rhombohedral CsS3I (R3m)
functional: DFT-r2SCAN
calculated band gap: 0.95 eV

tetragonal Li3ScBi2 (I-42d)
functional: DFT-HSE06
calculated band gap: 1.54 eV

monoclinic GdCuS2 (P21/c)
functional: r²SCAN+D3
calculated band gap: 1.51 eV

NiSiP2 (P-4m2)
functional: HSE06 with spin-orbit coupling
calculated band gap: 0.00 eV

PbSnS2 (P21/m)
functional: DFT-HSE06
calculated band gap: 1.46 eV
measured: PbSnS2 (Pnma): optical gap = 1.05 eV

MgInAlTe4 (I-4)
functional: DFT-HSE06
calculated band gap: 1.81 eV

Cs2BiGaI6 (Fm-3m)
functional: DFT-HSE06
calculated band gap: 0.91 eV

orthorhombic MgIn2Zr2S8 (Imm2)
functional: DFT-r2SCAN
calculated band gap: 1.70 eV

Rb3Cr2Cl9 (R3m)
functional: r²SCAN+U
calculated band gap: 2.77 eV

double perovskite Cs2AgInF6 (Fm-3m)
functional: DD-r²SCANH with spin-orbit coupling
calculated band gap: 6.79 eV

rhombohedral NaInSe2 (R-3m)
functional: HSE06 with spin-orbit coupling
calculated band gap: 1.81 eV

hexagonal tribromoborane (BBr3) (P63/m)
functional: DFT-HSE06
calculated band gap: 4.89 eV